Computed values

## C-type Y$_{2}$O$_{3}$, Zn on the Y site, charge +1, spin 1, on the Y site with 6 O at a mean 2.28 Å, about C2 symmetry, nucleus: Y with 6 O at 2.23 to 2.36 Å, 2.36 Å from the atom with the most spin, mean of 2 alike
DD-PBE0 on HSE06 geometries results
remark: a lower, rearranged state exists; the isotropic part lacks core polarization
⁸⁹Y isotropic hyperfine coupling constant: 2.54 MHz
A$_{dip}$(⁸⁹Y) (A∥ = A$_{iso}$ + 2A_dip): 0.14 MHz

## monoclinic HfO$_{2}$, Y–Ta defect pair (Y$_{Hf}$–Ta$_{Hf}$), charge -1, spin 1/2, about C1 symmetry, nucleus: Y with 7 O at 2.17 to 2.36 Å, part of the defect, 3.31 Å from the atom with the most spin
DFT-HSE06 results
remark: hardly checked against measurements for such a metal; the isotropic part lacks core polarization
⁸⁹Y isotropic hyperfine coupling constant: -1.25 MHz
A$_{dip}$(⁸⁹Y) (A∥ = A$_{iso}$ + 2A_dip): -0.15 MHz

## alpha-quartz GeO2 (P3121), Y on Ge's site next to interstitial H, charge +1, spin 1/2, about C1 symmetry, nucleus: Y with 7 O at 2.01 to 3.03 Å, part of the defect, 3.03 Å from the atom with the most spin
r2SCAN on HSE06 geometries results
remark: a lower, rearranged state exists; the isotropic part lacks core polarization
⁸⁹Y isotropic hyperfine coupling constant: 0.73 MHz
A$_{dip}$(⁸⁹Y) (A∥ = A$_{iso}$ + 2A_dip): -0.04 MHz